Computed values

We ran r2SCAN on ScFe6Ge6 (space group P6/mmm, no. 191) and found that its bulk modulus B0 is 133 GPa.
We ran r2SCAN on LaPd3In2 (space group P6/mmm, no. 191) and found that its bulk modulus B0 is 107 GPa.
We ran r2SCAN on Ba4CaPdSi8B4O28 (space group Fmm2, no. 42) and found that its bulk modulus B0 is 96 GPa.
When HgZnTe2 (space group P-4m2, no. 115) is calculated with r2SCAN+rVV10, the bulk modulus B0 is 48 GPa.
We ran r2SCAN+rVV10 on Sc3VO6 (space group Ia-3, no. 206) and found that its bulk modulus B0 is 190 GPa.
We ran r2SCAN on wolframite-type nickel molybdate and found that its bulk modulus B0 is 168 GPa.
When GeAsSe (space group P2221, no. 17) is calculated with r2SCAN+rVV10, the bulk modulus B0 is 25 GPa.
We ran r2SCAN on Sr2Cu3Ge5 (space group Ibam, no. 72) and found that its bulk modulus B0 is 76 GPa.
We ran r2SCAN+rVV10 on PKU-5 (Al4B6O15) and found that its bulk modulus B0 is 114 GPa.
When UPd5Al2 (space group I4/mmm, no. 139) is calculated with r2SCAN, the bulk modulus B0 is 149 GPa.
When Y4Al4O11 (space group P1, no. 1) is calculated with r2SCAN, the bulk modulus B0 is 186 GPa.
When ditungsten boride (W2B) (space group I4/mcm, no. 140) is calculated with r2SCAN, the bulk modulus B0 is 348 GPa.